[r²SCAN] Al3BN4 in P1, triclinic, nonmagnetic calculation: calculated density = 3.16 g/cm³, cohesive energy of the solid = 5.88 eV atom⁻¹
[r²SCAN] Ti3Cr2Ge3 in P63/mcm, hexagonal: maximum local moment m_max = 2.58 μB, saturation magnetization = 0.00 T, absolute value of the spin polarization at EF = 0.00 %, energy of the lowest non-ferromagnetic order relative to the ferromagnetic state = -210 meV per magnetic atom